Calculated properties

- CuTe2Y (#122): DFT-LDA electron effective mass m* 0.94 m_e
- AgGaHg2Te4 (#121): DFT (PBEsol) cell volume per atom 32.1 Å^3/atom
- bismuth oxyselenide (#139), 5 GPa: PBE0 calculated direct band gap 2.959 eV
- CdGeRb2Se4 (#121): r2SCAN+D3(BJ) electron effective mass m* 0.50 m_e
- Cl2LiO4Sb3 (#38), ε_biax = +2% in the (100) plane: HSE06 hybrid DFT softest optical mode frequency at q = 0 (negative if unstable) 57.87 cm⁻¹
- Br6Li3Lu (#146): SevenNet-l3i5 (machine-learned potential) (remark: without LO-TO splitting) highest-frequency Γ mode without LO–TO splitting 238 cm⁻¹
- Al4Ga3Sr (#123): r2SCAN meta-GGA lattice constant a 4.498 Å, length of lattice vector c 7.968 Å, ρ_calc 4.170 g/cc, average nearest-neighbor distance 2.700 Å
- Cl6K3Sc (#148): HSE12 cell volume per atom 31.0 Å^3/atom
- Cu2GaInTe4 (#121), ε_biax = +0.5% in the (001) plane: r2SCAN meta-GGA (remark: without LO-TO splitting) highest-frequency Γ mode without LO–TO splitting 212 cm⁻¹
- AsBeK2PRb2 (#160), under uniaxial strain of -2% in the [11-20] direction: HSE06 hybrid DFT calculated direct band gap 1.590 eV
- Sn2PbSi (P3m1), on the lattice of Sn2GeSi: r2SCAN meta-GGA (remark: without LO-TO splitting) highest-frequency Γ mode without LO–TO splitting 478 cm⁻¹
- AlGaS4Tl2 (#121): HSE06 hybrid DFT formation energy -0.79 eV/atom
- MnNi7 (#225), (001)-plane biaxial strain: -2.25%, cell clamped out of plane: DFT-LDA DOS within ~0.2 eV of E_F 1.478 states/eV per atom, spin polarization near E_F -38.57 %, highest spin magnetic moment among all atomic sites 2.869 μB
- Ge3PbSi3Sn (#6), ε_biax = -0.8% in the (001) plane: GFN1-xTB (tight binding) (remark: without LO-TO splitting) highest-frequency Γ mode without LO–TO splitting 331 cm⁻¹
- AlAsGa2S2Se (#8): PBE0-1/3 calculated band-gap energy 2.45 eV
- Al5As4Sb (#82), under uniaxial strain of +1.6% in the [001] direction, other dimensions fixed: DD-RSH-CAM calculated band-gap energy 1.96 eV